Calculated properties

crystal; symmetry; system; method; remark; bulk elastic modulus [GPa]
YPd4Cu2Si; R-3m; -; PET-OMAD-S (machine-learned potential); -; 137
Bi2Pb2O7; Fd-3m; -; MACE-MPA-0 (machine-learned potential); -; 127
Ag2Fe3Ge; R-3m; -; PET-OMat-S (machine-learned potential); not the ground state; 113
InAl5P6; C222; -; PET-MAD-S 1.6+D3(BJ) (machine-learned potential); -; 79
Ga2SiO5; Pnma; -; MACE-MPA-0 (machine-learned potential); -; 126
Pd2CoNi4; Imm2; -; MACE-MPA-0 (machine-learned potential); -; 191
SiSTe; P2/m; -; rVV10; -; 37
Rb2LaLuTe4; P2/m; -; PBEsol; -; 29
HfWO5; Pm; -; PET-OMat-S (machine-learned potential); -; 150
BaFeTeO6; P312; -; PET-OMat-S+D3(BJ) (machine-learned potential); -; 90
Ga2Se2S; Cm; using the Sb2Se2S cell parameters; rev-vdW-DF2; doubtful: a control may not isolate what it is meant to, or may not be quite as described; 14
Pd3Sb; Pm-3m; -; r²SCAN; -; 160